When Pt₁₂CuMnTa₂ in I4/mmm (-0.5% biaxial strain in the (001) plane) is calculated with PBEsol, the net magnetic moment is 0.28 μB/atom.
When Ni₅PdCo₆ in Immm is calculated with r2SCAN, the net magnetic moment is 1.26 μB/atom.
We ran LDA on ZnPr₂Si in P4/mmm and found that its net magnetic moment is 1.08 μB/atom.
We ran r²SCAN+SOC on GaCe in Cmcm and found that its net magnetic moment is 0.58 μB/atom.
When SnFe₅ in P4/mmm is calculated with PBEsol, the net magnetic moment is 1.75 μB/atom.
When PtMn₃ in Pm3̄m is calculated with PBEsol (remark: not the ground state), the net magnetic moment is 0.39 μB/atom.
We ran OFR2 on MnCaF₆ in Fm3̄m and found that its net magnetic moment is 0.38 μB/atom.
We ran optB86b-vdW on Ta2MnSe4 in C2/m (spins parallel) and found that its net magnetic moment is 0.65 μB/atom.
We ran r2SCAN on Cr₅CuSe₈ in F4̄3m (+1.2% biaxial strain in the (001) plane) and found that its net magnetic moment is 1.07 μB/atom.
When Cu2Cr3VS8 in R-3m is calculated with r²SCAN+rVV10, the net magnetic moment is 0.66 μB/atom.
When Fe₂UP₂ in P4/nmm (+1.5% biaxial strain in the (001) plane) is calculated with PBEsol+SOC, the net magnetic moment is 0.01 μB/atom.
When ULi₂S₃ in C2/m is calculated with PBEsol+U, the net magnetic moment is 0.33 μB/atom.
We ran vdW-DF-cx on NiCo₄ in Immm (+2% biaxial strain in the (100) plane, other dimensions held) and found that its net magnetic moment is 1.42 μB/atom.
We ran LDA on Fe₃Mn in R3̄m (+2.4% uniaxial strain along [0001]) and found that its net magnetic moment is 1.72 μB/atom.
When MnCdSe₂ in Cm (+0.8% biaxial strain in the (001) plane) is calculated with PBEsol, the net magnetic moment is 0.00 μB/atom.
We ran r2SCAN on Fe₂NbCa₃S₉ in P3̄m1 (on the lattice of Sr3NbFe2S9) and found that its net magnetic moment is 0.56 μB/atom.
We ran HSE06 on PdPt4Ni3 in I4/mmm (+1.5% biaxial strain in the (110) plane) and found that its net magnetic moment is 0.62 μB/atom.
We ran rVV10 on TiMnFePt in F-43m (+0.75% biaxial strain in the (001) plane) and found that its net magnetic moment is 1.24 μB/atom.
We ran HSE06 on ZrNiO₃ in R3̄ and found that its net magnetic moment is 0.40 μB/atom.
When MnLiRb₂H₆ in P3̄m1 is calculated with MS-B86bl, the net magnetic moment is 0.20 μB/atom.
When CoCu₂Ca₂O₂S₂ in I4/mmm is calculated with HSE06, the net magnetic moment is 0.11 μB/atom.
When NiCu in P3m1 (at 8 GPa) is calculated with PBEsol, the net magnetic moment is 0.19 μB/atom.
When Mn₂PbSTe₂ in Imm2 is calculated with SCAN (remark: not the ground state), the net magnetic moment is 1.67 μB/atom.
We ran r2SCAN on Co₂TiZr in Fm3̄m and found that its net magnetic moment is 0.47 μB/atom.
When Nb2Co in P-3m1 (on the lattice of Nb2Ru) is calculated with vdW-DF-C09, the net magnetic moment is 0.36 μB/atom.
When Ce2HfN2S2 in I4/mmm is calculated with r2SCAN, the net magnetic moment is 0.28 μB/atom.
We ran PBEsol on PdRh₂Cu₄Cr in P4̄m2 and found that its net magnetic moment is 0.20 μB/atom.
When C₁₆Co₂F₂₄Se₈ in P1̄ (on the lattice of C16Co2F24S8) is calculated with PBEsol+SOC, the net magnetic moment is 0.00 μB/atom.
We ran rVV10 on OsS2Br12 in C2/m (at 1.5 GPa) and found that its net magnetic moment is 0.13 μB/atom.
We ran M08-HX on CrMgRbCl₆ in P312 (on the lattice of RbMgCrBr6) and found that its net magnetic moment is 0.33 μB/atom.
When manganese aluminum boride MAB phase (-1.2% biaxial strain in the (001) plane) is calculated with PBEsol, the net magnetic moment is 0.13 μB/atom.
We ran PBEsol on V₂BiF₉ in P321 and found that its net magnetic moment is 0.33 μB/atom.